Simulation summary

| formula | space group | system | method | remark | result |
|---|---|---|---|---|---|
| La$_2$MnCo$_3$P$_4$ | P-4m2 | - | SevenNet-0 (machine-learned potential) | - | lowest zone-center optical phonon frequency (negative if imaginary) 63.64 1/cm |
| Sc2AuSi3 | P-6m2 | - | PET-MAD-S 1.6 (machine-learned potential) | doubtful: it relaxed to a cell whose proportions differ from the given one's by over 8% | lowest zone-center optical phonon frequency (negative if imaginary) 79.62 1/cm |
| hexagonal K3Bi | P63/mmc | at 2 GPa | DFT-LDA | - | lowest zone-center optical phonon frequency (negative if imaginary) 30.88 1/cm |
| SrMg$_2$Bi$_2$O$_8$ | R-3 | - | MACE-MPA-0 (machine-learned potential) | - | lowest zone-center optical phonon frequency (negative if imaginary) -104.0 1/cm |
| LaGa2 | P6/mmm | - | r2SCAN meta-GGA | - | lowest zone-center optical phonon frequency (negative if imaginary) 53.34 1/cm |
| CsNbO$_3$ | R3m | - | MACE-MPA-0 (machine-learned potential) | - | lowest zone-center optical phonon frequency (negative if imaginary) 144.4 1/cm |
| InFeGaF$_6$ | C2 | - | DFT (PBEsol) | - | lowest zone-center optical phonon frequency (negative if imaginary) -51.90 1/cm |
| Co$_3$Pd$_2$Fe$_3$ | P3m1 | - | MACE-MPA-0 (machine-learned potential) | - | lowest zone-center optical phonon frequency (negative if imaginary) 36.74 1/cm |
| Rh7In | Fm-3m | - | HSE06 hybrid DFT | - | lowest zone-center optical phonon frequency (negative if imaginary) 100.8 1/cm |
| Ta$_2$PtSi$_2$ | Immm | - | DFT (PBEsol) | - | lowest zone-center optical phonon frequency (negative if imaginary) 81.87 1/cm |
| Ca2LaYGa4Si4 | C2/m | - | DFT (PBEsol) | - | lowest zone-center optical phonon frequency (negative if imaginary) 59.47 1/cm |
| CdZn4O5 | Immm | - | MACE-MPA-0 (machine-learned potential) | - | lowest zone-center optical phonon frequency (negative if imaginary) -131.6 1/cm |
| TaRu$_2$ | P6$_4$22 | - | PET-MAD-S 1.6 (machine-learned potential) | - | lowest zone-center optical phonon frequency (negative if imaginary) -37.75 1/cm |
| Cd4S2SeTe | P3m1 | - | PET-MAD-S 1.6 (machine-learned potential) | - | lowest zone-center optical phonon frequency (negative if imaginary) 17.69 1/cm |
| Nb$_2$Ru | I4/mcm | - | DFT (PBEsol) | - | lowest zone-center optical phonon frequency (negative if imaginary) 77.66 1/cm; power reflection coefficient at 589 nm 63.91 %; n(589 nm) 3.551; optical constant k at λ = 589 nm 4.317; n(193 nm) 1.245; optical constant k at λ = 193 nm 2.842 |
| Zr$_6$PdBi$_2$ | P-62m | - | DFT (PBEsol) | - | lowest zone-center optical phonon frequency (negative if imaginary) 81.87 1/cm |
| InBiS$_2$ | C2/c | - | MACE-MPA-0 (machine-learned potential) | - | lowest zone-center optical phonon frequency (negative if imaginary) -60.45 1/cm |
| Ru4Si3Ge | R3 | - | MACE-MPA-0 (machine-learned potential) | - | lowest zone-center optical phonon frequency (negative if imaginary) 118.8 1/cm |
| Nd2MnO4 | I4/mmm | - | SevenNet-0 (machine-learned potential) | - | lowest zone-center optical phonon frequency (negative if imaginary) 90.63 1/cm |
| C$_{28}$H$_{14}$Cl$_2$N$_4$ | P-1 | +2.25% equibiaxial strain in (001), other strain components zero | rVV10 | - | lowest zone-center optical phonon frequency (negative if imaginary) 45.67 1/cm |
| H4GeNBr3 | R3 | - | rev-vdW-DF2 | doubtful: it relaxed to a cell whose proportions differ from the given one's by over 8% | lowest zone-center optical phonon frequency (negative if imaginary) 46.22 1/cm; strong-absorption edge at α = 10 × 10⁴ cm⁻¹ 2.018 eV; power reflection coefficient at 589 nm 25.11 %; n(589 nm) 2.846; optical constant k at λ = 589 nm 0.639; n(193 nm) 1.748 |
| ordered InSe$_{0.5}$S$_{0.5}$ | R3m | - | PET-OMat-S+D3(BJ) (machine-learned potential) | - | lowest zone-center optical phonon frequency (negative if imaginary) 37.03 1/cm |
| Ga$_4$PAsSb$_2$ | I-42m | - | PET-OMat-S (machine-learned potential) | - | lowest zone-center optical phonon frequency (negative if imaginary) 51.98 1/cm |
| Au3GaSbBi | P21/m | - | MACE-MPA-0 (machine-learned potential) | - | lowest zone-center optical phonon frequency (negative if imaginary) 20.90 1/cm |
| Ni7Ga | I4/mmm | - | DFT (PBEsol) | - | lowest zone-center optical phonon frequency (negative if imaginary) 149.1 1/cm |
| Pb$_3$S$_2$Se | C2/c | - | DFT (PBEsol) | - | lowest zone-center optical phonon frequency (negative if imaginary) 38.94 1/cm |
| V$_2$RhNi$_8$ | C2/m | - | DFT (PBEsol) | - | lowest zone-center optical phonon frequency (negative if imaginary) 144.4 1/cm |
| BaSn5 | P6/mmm | - | rev-vdW-DF2 | - | lowest zone-center optical phonon frequency (negative if imaginary) 30.95 1/cm |
| Ca$_2$AlNS$_2$ | Cmc2$_1$ | - | PET-MAD-S 1.6 (machine-learned potential) | - | lowest zone-center optical phonon frequency (negative if imaginary) 103.0 1/cm |
| ZnIn2SnN4 | Pm | - | PET-MAD-S 1.6 (machine-learned potential) | - | lowest zone-center optical phonon frequency (negative if imaginary) 84.16 1/cm |
| C$_4$H$_{12}$Br$_4$CuN$_2$ | C2/c | - | r2SCAN+D3(BJ) | - | lowest zone-center optical phonon frequency (negative if imaginary) 27.23 1/cm |
| Ca$_3$Al$_3$Sn$_2$NbO$_{14}$ | P321 | - | DFT (PBEsol) | - | lowest zone-center optical phonon frequency (negative if imaginary) -58.71 1/cm; ⟨ε$_∞$⟩ 3.851; static refractive index n(0) averaged over directions 1.962; extraordinary minus ordinary refractive index 0.115 |